Computed values

SiMe3Cl adsorbed on fluorinated monoclinic ZrO2(001), with 7.5 bridging F per nm², coverage 0.93 per nm², intact | RPBE-D3//r2SCAN+rVV10 (remark: not checked against measurements; at best metastable, as a reacted form is lower in r2SCAN+rVV10) | E_ad (negative values indicate attraction to the surface): -0.63 eV